DFT results

- fluorinated bixbyite Y2O3(111), with 3.1 bridging F per nm², surface Y atom (bonded to 5 O, and to O of the adsorbate; 1.4 Å below the adsorbate-free surface's top heavy atom) beside reacted acetylacetone (enol) (split into C5H7O2 (on Y) and H (on O)), coverage 0.52 per nm²: PBEsol ΔSCF on r²SCAN+rVV10 geometries (remark: its lab check passed, but had no case like this; its calibration, in a metal, may not carry over; other products may be lower; less sure for a transition metal in a compound) EB(Y 3d5/2) (adsorbate-free surface E_vac = 0, calibrated to one experimental line) 161.26 eV